Simulation summary

With rev-vdW-DF2, we obtain for La₃LuSe₄F₄ (Imm2) (remark: doubtful) a hole mass (harmonic mean over directions) of 0.935 m_e.
Calculations on Be₃Zn₅S₈ (beryllium zinc sulfide) (P3m1) with PBEsol yield a hole mass (harmonic mean over directions) of 0.534 m_e, a shear modulus (Hill average) of 40.83 GPa, a Young's modulus (Hill average) of 105.4 GPa, an elastic constant C11 of 136.6 GPa and an elastic constant C12 of 58.47 GPa.
Calculations on Cs₂CaCdBi₂ intermetallic (P4̄m2) with r²SCAN yield a hole mass (harmonic mean over directions) of 0.531 m_e.
With r²SCAN, we obtain for CdCN2 (I-42d) a hole mass (harmonic mean over directions) of 1.707 m_e.
Calculations on SrB₂ZrS₃O₃ (P1) with r²SCAN+rVV10 (remark: doubtful) yield a hole mass (harmonic mean over directions) of 3.218 m_e.
Calculations on Mg₂CdZn₂Se₅ (magnesium cadmium zinc selenide) (R3m) with PBEsol yield a hole mass (harmonic mean over directions) of 0.357 m_e, a shear modulus (Hill average) of 18.63 GPa, a Young's modulus (Hill average) of 50.13 GPa, an elastic constant C11 of 83.74 GPa and an elastic constant C12 of 40.23 GPa.
With r²SCAN, we obtain for Zn₃CdBi₂P₂N₈ (P1) (remark: doubtful) a hole mass (harmonic mean over directions) of 0.549 m_e.
With r²SCAN, we obtain for BaSn₂O₃ (barium tin oxide) (Imma) a hole mass (harmonic mean over directions) of 0.387 m_e.
With LDA, we obtain for CuBTe2 (I-42d) a hole mass (harmonic mean over directions) of 0.215 m_e, a shear modulus (Hill average) of 49.23 GPa, a Young's modulus (Hill average) of 124.3 GPa, an elastic constant C11 of 134.5 GPa and an elastic constant C12 of 63.53 GPa.
Calculations on CsLi2Sb (Pmmn) with r²SCAN (remark: doubtful) yield a hole mass (harmonic mean over directions) of 0.404 m_e.
Calculations on In₂AlSbAs₂ (Cm) with M06-SX (remark: doubtful) yield a hole mass (harmonic mean over directions) of 0.139 m_e.
Calculations on PbCd₄Se₅ (lead cadmium selenide) (I4̄) with HLE17 (remark: doubtful) yield a hole mass (harmonic mean over directions) of 1.414 m_e.